Computed values

Calculations on neutral interstitial Y in Y₂Au₃AgGa₄ (P-4m2) (relative to the pure elements, supercell of 30 atoms) with HSE06 hybrid DFT (remark: doubtful: it includes the strain energy of another functional's geometry) yield a formation energy of 1.82 eV.
Calculations on neutral antisite Zn on the Te sublattice (site 2 of 4) in HgZn₅Te₆ (R3) (relative to the pure elements, supercell of 24 atoms) with MACE-MPA-0 (machine-learned potential) yield a formation energy of 2.77 eV.
Calculations on a neutral Sb interstitial in Pt12AuSb3 (P4/mmm) (32-atom cell, from the pure elements) with r2SCAN meta-GGA (remark: doubtful: the cell's symmetry or starting geometry may have kept it from a lower structure) yield a formation energy of 6.81 eV.
Calculations on a neutral vacancy on the Ti sublattice (8-fold site) in Ti₃TaRu₂ (P4/mmm) (relative to the pure elements, supercell of 24 atoms) with OFR2 (remark: doubtful: it includes the strain energy of another functional's geometry) yield a formation energy of 4.13 eV.
With HSE06 hybrid DFT, we obtain for a neutral vacancy on the Al sublattice (next to 6 Al, 3 Ta and 3 W) in Ta₂WAlC₂ (P3m1) (relative to the pure elements, supercell of 48 atoms) (remark: doubtful: it includes the strain energy of another functional's geometry) a formation energy of 1.95 eV.
Calculations on a neutral vacancy on the Lu sublattice (site 2 of 2) in YLu₂ScO₆ (R3) (relative to the pure elements, supercell of 30 atoms) with GGA-PBEsol yield a formation energy of 13.25 eV.
Calculations on a neutral vacancy on the Ir sublattice in KIrS₂ (R-3m) (relative to the pure elements, supercell of 28 atoms) with AM05 (remark: doubtful: it includes the strain energy of another functional's geometry) yield a formation energy of 2.61 eV.
With r2SCAN+SOC, we obtain for neutral antisite Ca on the Ba sublattice (next to 2 Ba, 8 Ca and 4 Sr) in Ba₅Sr₂Ca₅ (C2/m) (relative to the pure elements, supercell of 36 atoms) (remark: doubtful: it includes the strain energy of another functional's geometry) a formation energy of 0.14 eV.
With HSE06 hybrid DFT, we obtain for neutral antisite Sc on the Mg sublattice (next to 2 La, 10 Mg and 2 Sc) in Mg₆LaSc (P4/mmm) (relative to the pure elements, supercell of 32 atoms) (remark: doubtful: it includes the strain energy of another functional's geometry) a formation energy of 0.64 eV.
With GGA-PBEsol, we obtain for a neutral vacancy on the In sublattice (site 1 of 3) in Sc₂RhIn₈ (P4/mmm) (relative to the pure elements, supercell of 33 atoms) a formation energy of 0.74 eV.
Calculations on a neutral vacancy on the Hf sublattice (site 1 of 4) in Hf₄Nb₂TiC₇ (Imm2) (relative to the pure elements, supercell of 28 atoms) with r2SCAN meta-GGA yield a formation energy of 7.91 eV.
With PET-MAD-S 1.6 (machine-learned potential), we obtain for neutral antisite Sb on the P sublattice in Ga₆P₂As₃Sb (Pmm2) (relative to the pure elements, supercell of 24 atoms) a formation energy of 0.82 eV.
With PET-MAD-S 1.6 (machine-learned potential), we obtain for a neutral vacancy on the Cd sublattice (site 3 of 3) in Cd₃Zn₄Te₇ (P1) (relative to the pure elements, supercell of 42 atoms) a formation energy of 2.28 eV.
Calculations on a neutral vacancy on the Sn sublattice (9-fold site) in LaRhSn₃ (I4mm) (relative to the pure elements, supercell of 25 atoms) with HSE06 hybrid DFT (remark: doubtful: it includes the strain energy of another functional's geometry) yield a formation energy of 1.67 eV.
With r2SCAN-L, we obtain for a neutral Se vacancy (site 2 of 4) in TaW2MoSe8 (P-6m2) (36-atom cell, from the pure elements) (remark: doubtful: it includes the strain energy of another functional's geometry) a formation energy of 3.08 eV.
With DFT-LDA, we obtain for neutral interstitial Cd in ordered CdSe₀.₂Te₀.₈ (I-4m2) (relative to the pure elements, supercell of 30 atoms) a formation energy of 1.78 eV.